Crystal & Space group & System & Method & Remark & Result \\
\hline
HF-exposed fluorinated α-Al₂O₃(0001) (starting surface 15.3 bridging F/nm², HF uptake 0.7 per nm²) & - & 1.37 nm^2 surface supercell & r2SCAN+rVV10 & - & vacuum level shift relative to the unmodified surface, referenced to the electrostatic potential deep in the slab 0.44 eV \\
individual iridium atom adsorbed on the (110) surface of tantalum under an equibiaxial compressive strain of 1.5% & - & - & RPBE & the same calculation in r2SCAN+rVV10 missed its lab check on metal adatoms & Eb of the adatom relative to the free atom (negative = bound) -7.624 eV \\
bare Si(100) p(2×2) surface with tilted dimers & - & O atom (bonded to C) of intact adsorbed CO2, 0.85 nm⁻² coverage & PBEsol ΔSCF on r2SCAN+rVV10 geometries & less sure, as electrons probably drifted into a level that the hole pulls down & O 1s core-electron binding energy (CEBE) from the adsorbate-free substrate's vacuum level on a scale anchored to one measured line 536.17 eV \\
Hf₀.₅Zr₀.₅O₂:Ba (Pca2₁, 3.12% cation-site substitution, 1.56% of O sites vacant for charge balance) & - & (111) layer biaxially strained by +3%, one Zr₁₆Hf₁₅BaO₆₃ quasirandom cell, no configurational averaging & HSE06 on r2SCAN+rVV10 geometries & not checked against measurements & theoretical energy band gap (counting any defect levels) 5.34 eV \\
gaseous RhMe & - & name: methylrhodium & binary-encounter-Bethe (BEB) theory on Hartree-Fock orbitals with an ωB97M-V threshold & not checked against measurements; Hartree-Fock's electronic state may differ from DFT's; a ground state's spin is unsure & total ionization cross section at an incident electron energy of 8 eV 0.0349 Å²; total ionization cross section at an incident electron energy of 10 eV 0.336 Å²; total ionization cross section at an incident electron energy of 12 eV 0.960 Å²; total ionization cross section at an incident electron energy of 15 eV 2.25 Å²; total ionization cross section at an incident electron energy of 20 eV 4.40 Å²; total ionization cross section at an incident electron energy of 30 eV 7.05 Å² \\
bare W(110) & - & surface W atom (bonded to H and 10 W; level with the adsorbate-free surface's top heavy atom; one of 6 alike) beside reacted GeH4 (split into GeH (on W) and 3 × H (on W)), coverage 0.88 per nm² & r2SCAN on r2SCAN+rVV10 geometries & other products may be lower & net Bader charge of the tungsten atom in the ground state 0.07 e; W Bader charge (core-hole state, incl. hole charge) -0.51 e; CLS_max − CLS_min for W 4f7/2 over like atoms (initial state) 0.09 eV \\
the reaction CH2NH* → CH2N* + H* on Hf/N-terminated HfN(100) & - & - & harmonic transition-state theory on r2SCAN+rVV10//rev-vdW-DF2 & the same calculation in rev-vdW-DF2 missed its lab check on barriers; the program warned about an electronic state & decadic logarithm of the forward rate coefficient in s⁻¹ at 200 °C -2.7; decadic logarithm of the forward rate coefficient in s⁻¹ at 300 °C 0.1; decadic logarithm of the forward rate coefficient in s⁻¹ at 400 °C 2.1; lg(k_rev/s⁻¹) at 300 °C, site-normalised, unit coverages 0.9; log10 of the probability of reaction per surface impingement from the gas at 300 °C 0.0 \\
acetylacetone (enol) adsorbed on bare monoclinic HfO2(001) & - & coverage 0.95 per nm², reacted: split into C5H7O2 (on Hf) and H (on O), 1 O-H bond opened & RPBE-D3//r2SCAN+rVV10 & the surface is metastable, as it has a lower form; other products may be lower & reactive adsorption energy E_ads vs. gas-phase adsorbate (more negative = stronger binding) -3.10 eV \\
S substituting for Cu at the coincidence interface of Al-terminated θ-CuAl2(001) with Ti(0001) & - & one solute atom per 1.08 nm², with Ti strained 0.1% and -3.6% to fit a 3:15 surface-cell match at 15° rotation & RPBE & not checked against measurements; an idealized interface, with no sites tried inside the Ti; the partner has distorted; the interface was relaxed in a higher electronic state; the solute relaxes over 1 Å off that site & energy of the solute at its most stable segregation site minus that on a substitutional site in bulk CuAl₂ -2.07 eV \\
rutile-phase TiO₂ containing 2 Al in place of Ti and 1 vacant O site per 8 formula units & - & most stable configuration found, (001)-oriented film, +1% in-plane biaxial strain, Cm symmetry & PBEsol & not checked against measurements & total-energy difference (strained minus stress-free cell) 5.4 meV per formula unit; average in-plane normal stress (positive in tension) 2.8 GPa \\
HF₂⁻-induced Si–N scission of Si(OSiH₃)₂(OH)-NHSiH₃ (SiON cluster model) in water & - & 3 additional explicit H₂O, etchant at 1 mol L⁻¹, associative reaction path & ωB97M-V/C-PCM//B3LYP-D4 & this method missed its lab check & ΔG(separated reactants → reactant complex) at 25 °C 17.8 kJ/mol; G(TS1) − G(separated reactants) for Si–F formation at 25 °C 65.0 kJ/mol; G(adduct intermediate) − G(separated reactants) at 25 °C 17.4 kJ/mol; Gibbs energy at 25 °C of the second transition state, where the silicon–nitrogen bond breaks, referenced to infinitely separated reactants 18.5 kJ/mol; relative Gibbs energy of the post-reaction complex (25 °C, separated reactants as zero) -6.1 kJ/mol \\
interstitial H at the interfaces of Si₃N₄ on both polar surfaces of GaN & - & in amorphous Si₃N₄, 1.8 Å from interface 2 with N-face GaN(000-1), bonded to 1 N in charge state +1 and to 1 Si in charge state -1 & HISS & one site in one model; shallow levels aren't counted; its depth differs with its charge & equilibrium trap charge state with the Fermi level at Ev of GaN 1 e; thermodynamically stable charge state at EF = E_CBM in GaN -1 e \\
Ru (ruthenium) & #194 & freestanding 0.99-nm-diameter nanowire oriented along the [0001] direction, periodic cell of 24 atoms, current parallel to the wire, at 300 K & PBEsol on rescaled r2SCAN geometries & not checked against measurements; functionals differ widely on its moments & ballistic conductance 9.81 G₀; area-specific ballistic conductance G_bal/A 1.01 ×10¹⁵ S/m²; ratio of ballistic conductance per cross-sectional area to that of the bulk 0.596; electrical conductivity normalized to the bulk value for the same constant relaxation time 0.186; fraction of the ballistic conductance carried by the more conductive spin channel 50 % \\
bare anatase TiO2(101) & - & ordered monolayer of the alcohol C8H18O (R-OH → RO* + H*, R = octyl, H* on a surface anion), 3.45 molecules per nm², 2 per cell & rev-vdW-DF2 & this kind of calculation missed its lab check; such changes were mostly too negative; protons moved, so the layer isn't quite the equation's product & ΔWF upon coating (vacuum-level offset, band bending not included) -1.47 eV \\
Pt adatom on a free-standing 1H-MoS₂ monolayer with a V_S2 column vacancy (top and bottom S of the same column missing) & - & - & RPBE on r2SCAN+rVV10 geometries & not checked against measurements & permeation barrier across the sheet, referenced to the landing site 3.07 eV \\
reaction AlH3(N(CH3)3)* → AlH2(N(CH3)3)* + H* on Al-terminated RuAl(100) precovered with 14.9 Al per nm² & - & cell cross-section 1.07 nm^2 & RPBE//rev-vdW-DF2 & the layer is metastable & transition-state level on the energy profile, with the gas-phase reactant as zero 0.00 eV; ΔΔE_TS (covered − clean, each vs. gas phase) 0.44 eV \\
OsSi (osmium monosilicide) & #221 & nitrogen interstitial defect & PBEsol & not checked against measurements & E_f − E_f,min for N sites, Os-rich limit bounded by zero native defect formation energy 2.14 eV; E_f − E_f,min for N sites, Si-rich limit bounded by zero native defect formation energy 2.11 eV; formation energy relative to the most stable N site, at the midpoint of the chemical potential range 1.00 eV \\
alpha-aluminium fluoride & #167 & ruthenium interstitial defect & r²SCAN & the spin is unsure; a lower state may be missing & N_unpaired (q = +2) 0.0; N_unpaired (q = +1) 3; N_unpaired (q = 0) 0.0; N_unpaired (q = -1) 1; N_unpaired (q = -2) 0.0; local magnetic moment on the Ru atom in charge state +1, within its PAW sphere 2.75 μ_B \\
SiO₂/relaxed Si₀.₂₅Ge₀.₇₅(001) & - & model's 2 Si atoms bonded to two Ge and two Si in the Si0.25Ge0.75 in a stack & PBEsol on HSE06 geometries & atoms' shifts narrowly missed their lab check; one small model of the interface; the alloy is an ordered stand-in; the frozen core made Si's shifts 12% too large in test molecules & average initial-state binding-energy shift ΔEB of the Si 2p level from its mean in the interior of the Si₀.₂₅Ge₀.₇₅ -0.22 eV; lowest initial-state shift ΔEB of the Si 2p level relative to its mean in the interior of the Si₀.₂₅Ge₀.₇₅ -0.29 eV; maximum Si 2p BE shift in the initial-state approximation, referenced to the mean BE inside the Si₀.₂₅Ge₀.₇₅ -0.14 eV \\
p(2×1)-O/Mo(110) (0.5 ML, threefold hollow) & - & surface Mo atom (bonded to O and 10 Mo, and to N of the adsorbate; 1.0 Å below the adsorbate-free surface's top heavy atom) beside intact adsorbed BuNH2, 0.89 nm⁻² coverage & PBEsol ΔSCF on r2SCAN+rVV10 geometries & its lab check passed, but had no case like this & Mo 3d5/2 binding energy (referenced to the Fermi level, calibrated to one measured line) 228.09 eV; ΔEB(Mo 3d5/2) relative to the substrate line 0.19 eV \\
Sc₂RuIn & #123 & (100)-oriented single crystal, current direction [010], completely diffuse boundary scattering at the surfaces & r2SCAN + a Boltzmann size-effect model & not checked against measurements; its bulk resistivity comes from a calculation that missed its lab check & resistivity at 295 K for a film thickness of 5 nm 27.1 micro-ohm cm; resistivity at 295 K for a film thickness of 10 nm 22.9 micro-ohm cm; resistivity at 295 K for a film thickness of 20 nm 20.5 micro-ohm cm \\
amorphous Si3N4 with 4.3 NH2 and 4.3 NH per nm² & - & thiophene adsorbed, 1.16 nm² cell & transition-state theory on rev-vdW-DF2//r2SCAN+rVV10 & not checked against measurements; one patch of a glass that a learned potential made; the slab has a lower form & Arrhenius desorption activation energy of the intact molecule at 250 °C 0.38 eV; base-10 logarithm of the rate constant for desorption of the intact molecule in s⁻¹ at 150 °C 11.2; base-10 logarithm of the rate constant for desorption of the intact molecule in s⁻¹ at 250 °C 12.0; base-10 logarithm of the rate constant for desorption of the intact molecule in s⁻¹ at 350 °C 12.6; base-10 logarithm of the rate constant for desorption of the intact molecule in s⁻¹ at 450 °C 13.0 \\
bare α-quartz SiO2(0001), closed by siloxane bridges & - & recoil ejection of O from the surface, kick 50° from the outward normal at a random open azimuth to the O atom, which has 2 O-Si bonds to the surface and is outermost, 1.44 nm² cell at 0 K, one trajectory after a recoil of 12.07 eV & r2SCAN molecular dynamics & - & potential energy gain after 6.94 fs 2.60 eV; potential energy gain after 17.83 fs 8.25 eV; potential energy gain after 35.72 fs 9.76 eV; potential energy gain after 53.55 fs 9.58 eV; potential energy gain after 71.55 fs 9.80 eV \\
AlN cluster model Al(OH)₂(H₂O)-NHAl(OH)₂(H₂O) in the intermediate state of its Al–N bond-breaking reaction with HF in water & - & 3 further explicit waters, etchant at 1 mol/L, a path on which the metal first binds the new group; at this point: with the bond whole and a new group other than water on the metal & B3LYP-D4/C-PCM & - & d(Al–N) for the bond to the leaving group 1.914 Å; interatomic distance between Al and F in the new bond 1.715 Å; angle between the newly bound group and the leaving group at the reaction center 106 ° \\
gas-phase reaction Ga(CH₃)₃ + CH₃OH → Ga(CH₃O)(CH₃)₂ + CH₄ & - & - & ωB97X-D3(BJ) & - & Ga–O internuclear separation for the new bond in the first-listed product 1.80 Å; Ga–O Mayer bond order in the first product (new bond) 1.02; partial atomic charge (Hirshfeld) on Ga in product 1 0.56 e; length of the newly formed H–C bond in the second product 1.10 Å; H–C Mayer bond order in the second product (new bond) 1.00 \\
gas-phase dissociation AlCl(NHMe) → Al(NHMe) + Cl & - & - & PBE0-D3(BJ)//ωB97X-D3(BJ) & not checked against measurements & bond strength (BDE, 0 K) 3.45 eV \\
bare Cu(111) & - & reaction SiMe2(nOct)(NMe2) → C12H28NSi* + H* (by C-H scission; SiMe2(nOct)(NMe2) = (dimethylamino)dimethyl(octyl)silane), 1.48 nm² cell & rev-vdW-DF2//r2SCAN+rVV10 & not checked against measurements & reaction energy from the separated reactants to the adsorbed products, with the surface annealed -0.88 eV \\
electron-impact polar dissociation of SbF gas to F⁻ + Sb⁺ & - & - & PBE0-D3(BJ)//ωB97X-D3(BJ) & not checked against measurements; an atom's spin-orbit lowering may be too small & thermodynamic threshold energy at 0 K 9.59 eV \\
anti-aligned HfSe₂ bilayer in the AbC AcB registry & - & stacking listed bottom to top, anions in uppercase, symmetric dual-gate doping, electronic temperature 300 K, fixed atomic positions, step = top minus bottom vacuum potential, both extrapolated to the midplane between the outermost atoms & LDA & the same calculation in r2SCAN+rVV10 missed its lab check & electrostatic potential jump at a sheet electron density of 3×10¹³ cm⁻² 34.4 mV \\
InGaZnO4 & P2/m & N on O's site next to a vacancy of O, Ga and Zn ordered in rows, charge -1, C1 symmetry & r²SCAN & - & interatomic distance d_N–Ga from the defect N, averaged over 2 adjacent Ga atoms 1.880 Å; net μ_spin 0 μ_B \\
(001)-oriented polar orthorhombic Hf₀.₅Zr₀.₅O₂ (space group Pca2_1) between short-circuited titanium-terminated TiN(111) electrodes & - & 8 cation planes thick, ordered alloy, rock-salt TiN strained to fit the film, abrupt single-domain model, polarization counted from cubic fluorite, with Ti in place of all the outermost cations at its top interface, polarized away from the top interface, at the interface that the polarization points away from & r2SCAN+rVV10 & not checked against measurements; the film became distorted at an interface & distance between the film's outermost cation plane and the first electrode plane 2.79 Å; rumpling of the electrode's first atomic plane 0.06 Å; σ_Bader (electrode half next to the interface) 6.72 e/nm²; Bader atomic charge averaged over the film's outermost O atoms -1.35 e; largest outward offset of the film's O from its terminal cation layer 1.66 Å \\
W on an outer site of N in free-standing monolayer WSi2N4 & - & - & r2SCAN+rVV10 & - & charge state with the lowest formation energy at midgap EF 0.00 e \\